Computed values

Formula	Symmetry	Case	Method	Remark	Result
rhombohedral ordered Ag3In0.5Al0.5	R-3, rhombohedral	-	MS0	-	density of states within about 0.4 eV of the Fermi level 0.261 states/eV per atom
rhombohedral NiCo3Ti2	R-3m, rhombohedral	Zr_Ti defect, 1 out of 8	DFT-HSE06	doubtful: the cell isn't fully relaxed	density of states within about 0.4 eV of the Fermi level 0.502 states/eV per atom; spin polarisation near the Fermi level -16.30 %; net spin moment of the cell 9.818 μB; largest spin moment on one atom 1.971 μB